{"compound": "CuN3 (copper(I) azide)", "space_group": "I4_1/amd, no. 141", "method": "HSE06", "calculated smallest valence-to-conduction band separation at the same k-point [eV]": 2.35, "experimental value": "CuN3 (I41/a): band gap = 4.17 eV"}
{"compound": "YP (yttrium phosphide)", "space_group": "F-43m, no. 216", "method": "HSE06", "calculated bandgap [eV]": 2.4, "experimental value": "YP (Fm-3m): band gap = 1.0 eV"}
{"compound": "SrBCF", "space_group": "Cmce, no. 64", "method": "r2SCAN", "magnetic moment per atom [μB/atom]": 0.0}
{"compound": "Sr2Pb(PO4)2", "space_group": "R3m", "method": "r2SCAN+rVV10", "E_f [eV per atom]": -2.9}
{"compound": "MoW5C6", "space_group": "P-62m, no. 189", "method": "r2SCAN", "E_f [eV per atom]": -0.2}
{"compound": "chalcopyrite AgInS2", "space_group": "I-42d", "method": "r2SCANh", "E_f [eV per atom]": -0.6}
{"compound": "ScTiSb", "space_group": "I4/mmm", "method": "PBE", "bulk modulus B [GPa]": 91}
{"compound": "monoclinic scandium oxyfluoride", "space_group": "P2_1/c, no. 14", "method": "DD-r2SCANH", "lowest direct band-to-band transition energy minus band gap in DD-r2SCANH [eV]": 0.15}
{"compound": "Fe3O5", "space_group": "P-1", "method": "r2SCAN+U", "density [g/cc]": 4.99, "energy above the lowest-energy combination of other phases [meV atom⁻¹]": 88, "DOS at the Fermi level [per eV per atom]": 0.01}
{"compound": "BiCaLi", "space_group": "P4/nmm, no. 129", "method": "HSE06", "calculated bandgap [eV]": 1.3}
{"compound": "ScMgLaBaTe5", "space_group": "Cmc2_1, no. 36", "method": "r2SCAN", "magnetic moment per atom [μB/atom]": 0.0}
{"compound": "CuGe4P3", "space_group": "Pc", "system": "gap: HSE06, wavelength: 589, thickness: 500", "method": "an independent-particle absorption spectrum (r2SCAN, shifted to HSE06's gap)", "calculated optical absorption edge minus bandgap [eV]": 0.74, "difference in optical absorption threshold between polarizations [eV]": 0.43, "α at λ = 589 nm [per μm]": 23.54, "maximum theoretical power conversion efficiency (PCE) of a solar absorber layer 500 nm thick [%]": 12.1, "index of refraction n for 589 nm light": 4.59, "birefringence at 589 nm": 0.808}
{"compound": "LaLiP2Se6", "space_group": "R3, no. 146", "method": "HSE06", "calculated bandgap [eV]": 2.8}
{"compound": "Fe3Mn3CaGeP3", "space_group": "P-6m2, no. 187", "method": "PBE", "highest magnetic moment on any atom [μ_B]": 2.22, "spontaneous magnetization [T]": 0.75, "abs((N_↑ − N_↓)/(N_↑ + N_↓)) at E_F [%]": 28, "energy gain of the FM state over the most stable alternative spin configuration [meV per magnetic atom]": 7}
{"compound": "Sr2HgWO6", "space_group": "I4/m", "method": "r2SCAN+rVV10", "E_f [eV per atom]": -2.4}
{"compound": "CuPt-ordered Ga2SbAs", "method": "HSE06", "calculated bandgap [eV]": 0.1, "experimental value": "GaAs0.5Sb0.5 (alloy, F-43m): band gap = 0.81 eV"}
{"compound": "SrNiSi", "space_group": "P63/mmc", "method": "r2SCAN", "magnetic moment per atom [μB/atom]": 0.0}
{"compound": "TlCu2VO4", "space_group": "P-421c", "system": "species: O2", "method": "r2SCAN", "exothermicity of the O2 uptake reaction [eV per molecule]": 3.05, "first-step gravimetric O2 capacity [%]": 3.1}
{"compound": "Sn2GaKSe6", "space_group": "P1, no. 1", "method": "r2SCAN+rVV10", "E_f [eV per atom]": -0.7}
{"compound": "Ni2GeCl6", "space_group": "Pnnm", "method": "r2SCAN+U+rVV10", "highest magnetic moment on any atom [μ_B]": 1.67, "spontaneous magnetization [T]": 0.00, "energy gain of the FM state over the most stable alternative spin configuration [meV per magnetic atom]": -30}
{"compound": "Pd3Rb2Se4", "space_group": "Fmmm, no. 69", "method": "HSEsol", "volume per atom [A^3/atom]": 27}
{"compound": "Re5Th2Si5", "space_group": "Amm2, no. 38", "method": "r2SCAN", "E_f [eV per atom]": -0.5}
{"compound": "Ag3I5", "space_group": "R-3m, no. 166", "method": "r2SCAN+rVV10", "magnetic moment per atom [μB/atom]": 0.0}
{"compound": "ThSnI6", "space_group": "P-31c", "method": "r2SCAN+rVV10", "volume per atom [A^3/atom]": 45}